Computed values

(010)-oriented orthorhombic TiPt₂Zn surface [#59] / r²SCAN / surface energy 1.63 J/m2
(201)-oriented cubic RhSn surface [#198] / r²SCAN / surface energy 1.18 J/m2
(0001)-oriented trigonal Sc₂Hf₂Hg₂InB₈ surface [#156] / r²SCAN / surface energy 0.19 J/m2
(010)-oriented orthorhombic BiAsO₃ surface [#33] / r²SCAN / surface energy 0.24 J/m2
marcasite-type RuAs2 [Pnnm], (001) surface / r²SCAN / surface energy 1.56 J/m2
YbSc4O6 [Cmcm], (001) surface / GGA-PBEsol / surface energy 1.23 J/m2
(211)-oriented tetragonal YCuF₄ surface [#88] / r²SCAN (remark: perhaps lowered by a distortion) / surface energy 0.42 J/m2
(010)-oriented orthorhombic KW₂O₆ surface [#65] / r²SCAN / surface energy 0.20 J/m2
LaBiSe3 [P21/m], (110) surface / r2SCAN+D4 (remark: perhaps lowered by a distortion) / surface energy 0.42 J/m2
(110)-oriented tetragonal Co₅Pt₄ surface [#139] / r²SCAN / surface energy 1.86 J/m2
(11-1)-oriented triclinic Bi₈In₃IrTa₃AsO₂₈ surface [#1] / r²SCAN (remark: may be polar) / surface energy 0.91 J/m2
Na2CuSbS4 [I-4], (101) surface / r²SCAN (remark: may be polar) / surface energy 0.39 J/m2
(011)-oriented triclinic LiScHf₄Zr₁₅O₃₉ surface [#1] / r²SCAN (remark: may be polar) / surface energy 1.25 J/m2
(011)-oriented orthorhombic Tl₃AgI₄ surface [#59] / r2SCAN+rVV10 / surface energy 0.22 J/m2
Pt2ZrAl [P63/mmc], (21-30) surface / r²SCAN / surface energy 2.10 J/m2
(103)-oriented orthorhombic Sc₃Ti₃N₅ surface [#47] / r²SCAN / surface energy 1.49 J/m2
(132)-oriented orthorhombic Pd₃Au₃Zn₂Al₄ surface [#71] / r²SCAN / surface energy 1.05 J/m2
CaAlCrO4 [Pnma], (100) surface / r²SCAN / surface energy 1.68 J/m2
(100)-oriented tetragonal lithium metagallate surface [#141] / r2SCAN+rVV10 / surface energy 1.03 J/m2
(010)-oriented triclinic Tl₂Mg₁₂Zn₁₂Te₁₃Se₁₃ surface [#1] / r²SCAN / surface energy 0.43 J/m2
(010)-oriented orthorhombic YSnGe surface [#63] / r²SCAN / surface energy 0.99 J/m2
Li18BeZn5P3 [P31m], (10-11) surface / GGA-PBEsol / surface energy 0.80 J/m2
(013)-oriented orthorhombic VNiRh surface [#44] / r²SCAN / surface energy 2.37 J/m2
CuB2O4 [I-4], (100) surface / r2SCAN+U / surface energy 1.01 J/m2